Computed values

| formula | space group | case | theory | remark | result |
|---|---|---|---|---|---|
| fluorinated (-111) surface of monoclinic HfO2 with 18.3 F atoms per nm² | - | surface Hf atom (bonded to 3 O and 3 F, and to Cl of the adsorbate; 2.1 Å below the adsorbate-free surface's top heavy atom) beside intact adsorbed TiCl4, adsorbed at a surface density of 0.76 × 10¹⁴ per cm² | HSE06 ΔSCF on r²SCAN+rVV10 geometries | its lab check passed, but had no case like this; the surface is metastable, as it has a lower form; partly dissociated, with a bond stretched by over 18%; a bond of the surface opens; less sure for a transition metal in a compound | Hf 4f7/2 binding energy shift relative to the substrate peak 0.83 eV |
| Mg1 O2 Zn1 | #26 | Rh substitutional on Mg, chemically ordered alloy | DD-RSH-CAM | - | Rh–O nearest-neighbour bond length for charge +3 1.78 angstrom; off-center displacement of Rh (charge state +3) 0.33 angstrom; Rh–O nearest-neighbour bond length for charge +2 1.87 angstrom; off-center displacement of Rh (charge state +2) 0.32 angstrom; Rh–O nearest-neighbour bond length for charge +1 1.99 angstrom; off-center displacement of Rh (charge state +1) 0.06 angstrom |
| gaseous IrH(OH)Cl3 | - | - | ωB97M-V//ωB97X-D3(BJ) | - | spin multiplicity of the ground state 3 |
| amorphous In-Ga-Zn oxide (In:Ga:Zn = 4:1:1) | - | O atom (bonded to 3 In; 3.92 Å from the defect) at interstitial H (charge +1; as a hydroxyl; nearest metals Ga at 2.6 Å, In at 2.6 Å, In at 2.8 Å, In at 3.0 Å and In at 3.3 Å) | HSE06 on r²SCAN geometries | such values missed their lab check; a learned potential made the glass; the structure isn't a minimum in HSE06; includes a lasting rearrangement of the glass | ¹⁷O quadrupole coupling constant (C_Q) -3.40 MHz |
| In–N bond cleavage in In(OH)2(H2O)-NHIn(OH)2(H2O) (a cluster model of InN) by HF in aqueous solution | - | plus 3 explicit H2O, etchant conc. 1 M, route beginning with attachment of the incoming group to the metal | LC-ωPBE-D3(BJ)/SMD//B3LYP-D4 | this method missed its lab check; the change with temperature is unreliable; the metal has fewer neighbors than in many solids, so may react far more easily than its film; the metal may hold too few waters; ωB97M-V's barriers on metals are below measured ones; forms with a further bridge, which can be much lower, were left out | log₁₀(k_TST/s⁻¹) per bond (80 °C, [etchant] = 1 M) 4.0 |
| amorphous Ga-Zn oxide (Ga:Zn = 1:1) | - | O atom (neighbours Ga at 1.90 Å (which has 4 O), Zn at 1.99 Å (4 O), Zn at 2.15 Å (5 O), Zn at 2.21 Å (4 O); 2.55 Å from the defect) at an O vacancy (charge 0; the missing O was bonded to 2 Ga and 1 Zn; nearest metals Zn at 1.5 Å, Ga at 1.6 Å, Ga at 2.5 Å, Zn at 3.0 Å and Ga at 3.3 Å) | LAK on r²SCAN geometries | such values missed their lab check; a learned potential made the glass | ¹⁷O quadrupole coupling constant (C_Q) -4.61 MHz; quadrupolar asymmetry parameter η_Q 0.54 |
| BCl3 adsorbed on bare rutile GeO2(110) | - | coverage 0.93 per nm², reacted: split into BCl2 (on O) and Cl (on Ge), 1 B-Cl bond opened | ωB97M-V//r²SCAN+rVV10 | not checked against measurements; depends on the slab's thickness; other products may be lower | adsorption energy of the reacted state relative to the gas-phase molecule (negative if exothermic) -2.17 eV |
| In-Ga-O in the amorphous phase (In:Ga at. ratio 1:1) | - | 12 non-hydroxyl O atoms (those within 4 Å of the defect) at interstitial H (charge -1; as a hydroxyl; nearest metals Ga at 2.4 Å, In at 2.5 Å, In at 2.6 Å, Ga at 2.6 Å and Ga at 2.8 Å) | r²SCAN | not checked against measurements; a learned potential made the glass; it may ionize in a larger cell; metals trap two of the electrons, and in HSE06 such forms are almost never as stable as charge +1; includes a lasting rearrangement of the glass; without the cell's charged background, about 0.2 eV higher per unit of positive charge | mean O 1s ΔBE (initial state, same atoms, defective minus defect-free) -0.08 eV |
| amorphous In-Ga oxide (In:Ga = 1:2) | - | O atom (bonded to 3 Ga; 2.36 Å from the defect) at an O vacancy (charge 0; the missing O was bonded to 3 Ga; nearest metals Ga at 1.5 Å, Ga at 1.5 Å, Ga at 2.4 Å, Ga at 3.0 Å and Ga at 3.0 Å) | HSE06 on r²SCAN geometries | such values missed their lab check; a learned potential made the glass | ¹⁷O quadrupole coupling constant (C_Q) 6.53 MHz |
| alpha-Al2O3 | R-3c | interstitial Ir, charge +2, spin 1/2, about Ci symmetry, nucleus: Al with 6 O at 1.81 to 1.99 Å, 3.75 Å from the atom with the most spin, mean of 2 alike | DD-PBE0 on HSE06 geometries | - | ²⁷Al C_Q -4.97 MHz; site spin magnetisation (Voronoi-cell integration) 0.004 electrons |
| O diffusion along the Σ13 (431)[-111] symmetric tilt grain boundary in fcc Cu | - | - | RPBE | the same calculation in r2SCAN missed its lab check | interstitial O migration energy along [-111] 0.39 eV; interstitial O migration energy along [2-57] 0.74 eV |
| bare InN(000-1)-2×2 surface with In adatoms | - | reaction N2H4(g) → NH2* + NH2* (dissociative adsorption; NH2 goes to the In adatom and NH2 to the N rest atom) at an adatom and the nearest rest atom (bare In and bare N), A = 1.30 nm² per surface cell | transition-state theory on rev-vdW-DF2//r²SCAN+rVV10 | r2SCAN+rVV10 missed its lab check on barriers | log₁₀ of the rate of crossing the barrier from the gas, per free site, in s⁻¹, at p = 1 Torr and T = 400 °C 3.1; log₁₀ of the rate of crossing the barrier from the gas, per free site, in s⁻¹, at p = 1 Torr and T = 550 °C 3.1; log₁₀ of the rate of crossing the barrier from the gas, per free site, in s⁻¹, at p = 1 Torr and T = 700 °C 3.1; log10 of the surface reaction rate constant in s⁻¹, starting from the adsorbed state, at 400 °C 5.2; log10 of the surface reaction rate constant in s⁻¹, starting from the adsorbed state, at 550 °C 6.8; log10 of the surface reaction rate constant in s⁻¹, starting from the adsorbed state, at 700 °C 7.9 |
| subsurface interstitial O under the Al-terminated θ-CuAl2(001) surface | - | the most weakly bound atom of an adsorbed layer of 5.5 O atoms/nm² (4 per cell), with the others left on the surface, most stable site 2.15 to 5 Å deep | rev-vdW-DF2 | - | lowest of three vibrational eigenfrequencies with only the O atom free to move 357 cm-1; middle of the three vibrational frequencies of O (host atoms fixed) 394 cm-1; O local vibrational mode (LVM) frequency, highest of three, host frozen 506 cm-1 |
| amorphous In-Ga-Zn-O (In:Ga:Zn = 1:2:1) | - | O atom (bonded to 3 Ga; 3.20 Å from the defect) at interstitial H (charge -1; as H on metal; nearest metals Zn at 1.6 Å, Ga at 1.8 Å, Ga at 2.6 Å, Ga at 3.2 Å and In at 3.2 Å) | r²SCAN | not checked against measurements; a learned potential made the glass; usually not the lowest form at this charge; includes a lasting rearrangement of the glass; without the cell's charged background, about 0.2 eV higher per unit of positive charge; with the core hole its sign may differ | O 1s binding energy shift in the initial-state approximation, relative to the O mean in the pristine film -0.26 eV; defect-induced initial-state shift in the O 1s binding energy of the same atom -0.12 eV |
| bixbyite-phase In2O3(111) after hydroxylation, with 3.4 OH/nm² in bridging positions | - | Mo atom (in F5Mo; bonded to 5 F, and to O of the surface) of reacted MoF6 (split into F5MoO (with O from the slab, on In) and F (on In)), adsorbed at a surface density of 0.56 × 10¹⁴ per cm² | HSE06 ΔSCF on r²SCAN+rVV10 geometries | not checked against measurements; other products may be lower; less sure, as electrons probably drifted into a level that the hole pulls down; less sure for a transition metal in a compound | Mo 3d5/2 binding energy shift relative to Mo bonded to 6 F in gas-phase MoF6 -5.73 eV |
| hcp Ru (11-21)[1-100] symmetric tilt grain boundary containing Zr | - | one solute per 0.84 nm² of boundary area | r²SCAN | only its sign was checked against measurements; the host has moments that may be an artifact | ΔW_sep per solute atom (Rice-Wang), as-cleaved solute site, negative for embrittlement -0.93 eV; areal change in separation energy caused by the solute, with no solute rearrangement to other sites on the fracture surface -0.18 J/m2 |
| Si(001)-2×1 with all other surface sites capped by H | - | band of the antisymmetric deformation of GeH3 bonded to Si (4 modes per cell) at the reacting site after the step Ge2H6(g) → GeH3* + GeH3* (at the two atoms of one dimer (bare Si and bare Si)), in-plane cell area of 2.4 nm² | rev-vdW-DF2 | not checked against measurements; the product may have lower forms | IR intensity per cell from the dynamic dipole normal to the surface 3.0 km/mol |
| O vacancy near the interface of SiO2 on relaxed Si0.75Ge0.25(001) | - | distance to interface 1 = 3.1 Å, in a-SiO2, Si coordination number 2 | TASK | one site in one model; not converged with the cell's size; the same calculation in HSE06 missed its lab check | effective electron correlation energy, U_eff, of the defect in charge state +1 -1.79 eV |
| alpha-quartz SiO2 | - | Zr–Sn complex (Zr_Si–Sn_Si), charge +1, spin 1/2, about C1 symmetry, nucleus: Zr with 6 O at 1.89 to 2.74 Å, part of the defect, 2.33 Å from the atom with the most spin | r²SCAN on HSE06 geometries | - | C_Q(⁹¹Zr) -69.1 MHz; site spin magnetisation (Voronoi-cell integration) -0.013 electrons |
| S-decorated O vacancy near the interface of amorphous SiO2 on amorphous InGaZnO4 | - | z = 0.8 Å into amorphous InGaZnO4, with z = 0 at interface 1 | HSE06 | one site in one model; the passivant doesn't stay bonded at the defect; its depth differs with its charge | integrated spin density in charge state +5 1 Bohr magnetons; distance from the S atom to its nearest bonded neighbor, O, in the +5 charge state 1.506 angstrom; IAO partial charge on S (charge state +5) 1.25 e; largest atomic Hirshfeld spin population, on S, charge state +5 0.58 Bohr magnetons |
| reaction Rh(CO)2* → Rh(CO)* + CO* on the Al/Rh termination of RhAl(110) precovered by Al(CH3) at 5.9 per nm² | - | in-plane cell area 1.01 nm² | optB88-vdW//rev-vdW-DF2 | the same calculation in rev-vdW-DF2 missed its lab check on clean surfaces' barriers; the layer rearranges into a higher form than its reference, and a lower one may exist; the saddle has no imaginary mode on a rigid slab | reverse activation energy relative to the separately adsorbed products 1.19 eV |
| MoSi2 thermal ALD using MoF6 as the first precursor and SiH4 as the second, on the Mo/Si-terminated tetragonal MoSi2(110) substrate | - | doses: 10 Pa for 2 s then 100 Pa for 10 s, with 5 s purges | a mean-field microkinetic model on rev-vdW-DF2 (worse than guessing on published processes) | this model missed its lab check; some by-products' volatility is assumed; saturation is unsure, as dense layers rebuild the surface; the precursor may go on decomposing, so the real window may end far lower; the film may be impure; by-products leave only because the model's crowding weakens their binding; the window has gaps; a dose's limit may be the assumed depth at some temperatures | T_min of the ALD window (scan range 50–400 °C) 75 °C; highest temperature of the ALD window, scanned from 50 to 400 °C 400 °C |
| near-interface V_Ga-H defect at SiO2 on the polar faces of GaN | - | at a depth of 3.3 Å in GaN, measured from interface 1 between its Ga face (0001) and SiO2 | HSE06 | one site in one model; not checked against measurements | energy of reaction for passivation, with the atomic chemical potential fixed by H2 molecules and E_F at the centre of the GaN band gap (negative if energy is released) -2.71 eV |
| hydroxylated monoclinic ZrO2(001) surface (7.5 bridging OH/nm²) | - | surface O atom (bonded to 2 Zr, and to Hf of the adsorbate; 0.3 Å below the adsorbate-free surface's top heavy atom) beside the adsorbed product of the step O-Hf(NEtMe)3* + H2O → O-Hf(NEtMe)2(OH)* + HNEtMe (earlier: Hf(NEtMe)4 binds at O-H and loses NEtMe as HNEtMe), adsorbed at a surface density of 0.93 × 10¹⁴ per cm² | r²SCAN on r²SCAN+rVV10 geometries | the product may have lower forms | Bader atomic charge q(O) in the electronic ground state -1.30 e; Bader charge on O in the core-hole state, including the charge of the hole -0.80 e |